{"compound": "S₃Se₃Sn₂V", "space_group": "Cm", "system": "two-dimensional (2D) nanosheet, 1L", "method": "PBE+D3(BJ)", "formation energy [eV/atom]": -0.41}
{"compound": "BiSb3Se2Te4", "system": "sheet", "method": "DFT (PBEsol)", "calculated widest gap near the Fermi level [eV]": 0.639, "calculated gap between filled and empty levels [eV]": 0.639}
{"compound": "Br₂Cs₃O₂Rb₃", "space_group": "Fmmm", "method": "DFT (PBE)", "mean distance from Cs to its 2 nearest neighbours [Å]": 2.943}
{"compound": "Co₂O₆SnTi", "space_group": "R3", "method": "DFT (PBEsol)", "formation energy [eV/atom]": -1.64}